Calculated properties

- SiGe (P-3m1), +2.4% biaxial strain in the (0001) plane: GFN1-xTB (tight binding) E_strained − E_unstrained 12.86 meV/atom, mean in-plane stress σ∥ (positive = tensile) 3.545 GPa
- Cd2 Te3 Zn1 (P3m1), -1.2% biaxial strain in the (0001) plane: bond-order (force field) E_strained − E_unstrained 2.362 meV/atom, mean in-plane stress σ∥ (positive = tensile) -1.052 GPa
- Ti2NbVN4 (C2/m), -0.8% biaxial strain in the (100) plane: MACE-MPA-0 (machine-learned potential) E_strained − E_unstrained 1.365 meV/atom, mean in-plane stress σ∥ (positive = tensile) -2.853 GPa
- 2H-WSe₂ (P6₃/mmc), +2.4% biaxial strain in the (0001) plane, other dimensions held: DFT-LDA E_strained − E_unstrained 16.67 meV/atom, mean in-plane stress σ∥ (positive = tensile) 5.465 GPa
- Ta1 W7 (C2/m), -2.25% biaxial strain in the (001) plane, other dimensions held: GFN1-xTB (tight binding) E_strained − E_unstrained 47.13 meV/atom, mean in-plane stress σ∥ (positive = tensile) -22.16 GPa
- ordered MnSi₀.₂₅Ge₀.₇₅ (R3), +1.5% biaxial strain in the (11-20) plane: PET-OMat-S (machine-learned potential) E_strained − E_unstrained 4.905 meV/atom, mean in-plane stress σ∥ (positive = tensile) 3.901 GPa
- In2 Li1 Ru1 (Fm3̄m), +1.5% biaxial strain in the (110) plane: SevenNet-0 (machine-learned potential) E_strained − E_unstrained 2.543 meV/atom, mean in-plane stress σ∥ (positive = tensile) 1.487 GPa
- cubic Laves phase TaCo₂, +1.2% uniaxial strain along [001]: CHGNet 0.3.0 (machine-learned potential) E_strained − E_unstrained 0.580 meV/atom, applied uniaxial stress (σ > 0 for tension) 1.226 GPa